* Li2BeCl4 in Pnma: r2SCAN0 total magnetic moment per atom 0.0 μB per atom
* cubic diamond (C): r2SCAN+D3 total magnetic moment per atom 0.0 μB per atom
* scandium niobium oxide ScNbO4 in I41/a, No. 88: r2SCAN meta-GGA total magnetic moment per atom 0.0 μB per atom
* (C4H4N2)(C2Br4) in P-1, No. 2: r2SCAN+rVV10 total magnetic moment per atom 0.0 μB per atom
* VMnNi2Sb2 in P-4m2: r2SCAN+rVV10 total magnetic moment per atom 1.0 μB per atom
* LaMn6SiO12 in R-3, No. 148: r2SCAN meta-GGA total magnetic moment per atom 0.1 μB per atom
* NbI4Br in I4, No. 79: r2SCAN+rVV10 total magnetic moment per atom 0.0 μB per atom
* FeOBr in P21/c, No. 14: r2SCAN+U+rVV10 total magnetic moment per atom 0.0 μB per atom
* SrZn2As2 in P-3m1: HSE06 hybrid DFT total magnetic moment per atom 0.0 μB per atom
* Cu3TaSe2S2 in P-4m2, No. 115: DFT (PBE) total magnetic moment per atom 0.0 μB per atom
* manganese fluoride MnF3 in P6/m, No. 175: HSE06 hybrid DFT total magnetic moment per atom 1.0 μB per atom
* intermetallic MnRhPdSn in F-43m, No. 216: r2SCAN meta-GGA total magnetic moment per atom 1.1 μB per atom